formula	symmetry	functional	remark	ΔHf [eV per atom]
rhombohedral Ag2TeI6	R-3, no. 148	TM	doubtful: it includes the strain energy of another functional's geometry	-0.35
trigonal TaTi5C6	P-3m1, no. 164	r2SCAN meta-GGA	-	-1.02
rhombohedral FrBaF3	R3c, no. 161	rev-vdW-DF2	doubtful: it includes the strain energy of another functional's geometry	-3.46
MoRu3RhAl3	Amm2	BLYP	-	-0.61
LaAgSi	I41md	rMS-RPBEl	-	-0.53
orthorhombic Cd4SnSe5	Imm2, no. 44	BEEF-vdW	-	-0.53
monoclinic CoAgInSe3	Cm, no. 8	revTPSS	not the ground state; doubtful: it includes the strain energy of another functional's geometry	-0.17
rhombohedral CsLaIn2Br6	R3, no. 146	HSE06 hybrid DFT	-	-1.62
Nb2BAs	P63/mmc	HSE06 hybrid DFT	-	-0.87
Al2AsPSe8	C2	rVV10	-	-0.31
orthorhombic Cu2CdHfS2Se2	Fmm2, no. 42	SevenNet-0 (machine-learned potential)	-	-0.67
tetragonal KNaCdTe2	I-4m2, no. 119	MS2	-	-0.79
CdZnHg2Se3Te	Cm	DFT (PBEsol)	-	-0.34
orthorhombic VAl	Cmmm, no. 65	rSCAN	doubtful: it includes the strain energy of another functional's geometry	-0.29
tetragonal Ba3BeN2O	P4/mmm, no. 123	DFT-LDA	-	-1.41
cubic Rh2GaGe	Fm-3m, no. 225	PET-OMat-S (machine-learned potential)	-	-0.48